Simulation summary

Calculations on a nearest-neighbor Te(Sb)–Si(Sb) pair in gallium(III) antimonide (GaSb) with HSE (remark: shallow levels aren't counted) yield a charge state with the lowest formation energy at every EF in the gap of 0 e. With HSE, we obtain for a nearest-neighbor Co(i)–Ga(Si) pair in elemental silicon (Si) (remark: shallow levels aren't counted) a charge state with the lowest formation energy at every EF in the gap of 0 e. With HSE, we obtain for a nearest-neighbor Se(As)–B(Ga) pair in gallium monoarsenide (GaAs) (remark: shallow levels aren't counted) a charge state with the lowest formation energy at every EF in the gap of 1 e. With HSE, we obtain for a nearest-neighbor Al(Ga)–Al(Ga) pair in beta-gallium sesquioxide (C2/m) (remark: shallow levels aren't counted) a charge state with the lowest formation energy at every EF in the gap of 0 e. With HSE, we obtain for a nearest-neighbor Sb(Ge)–Ga(Ge) pair in germanium (Ge) (remark: shallow levels aren't counted) a charge state with the lowest formation energy at every EF in the gap of 0 e. Calculations on Na on Cd's site in zinc-blende CdTe (F-43m) with HSE (remark: shallow levels aren't counted) yield a charge state with the lowest formation energy at every EF in the gap of -1 e. Calculations on Ga on Si's site next to P on Si's site in zinc-blende SiGe (F-43m) (an ordered alloy) with HSE (remark: Ga_Si–P_Si(0) can rearrange into a lower defect; shallow levels aren't counted) yield a charge state with the lowest formation energy at every EF in the gap of 0 e. Calculations on a nearest-neighbor Na(Zn)–In(Zn) pair in zinc monoxide (ZnO) with HSE (remark: shallow levels aren't counted) yield a charge state with the lowest formation energy at every EF in the gap of 0 e.